Computed values

a single O2 molecule in an interstitial position in amorphous InGaZnO4 cooled from the melt at 3 K/ps (at a site beside a void where it rests at charge 0 as a triplet O2 molecule, with O bonded to Zn at 2.43 Å, and O bonded to no metal) was studied in DD-PBE0 (remark: a learned potential made the glass; not checked against measurements, and a related check on crystals missed; one site in one model; includes a lasting rearrangement of the glass), where its transition level below conduction band (0/-2) equals 1.06 eV and its transition level below conduction band (0/-1) equals 1.15 eV.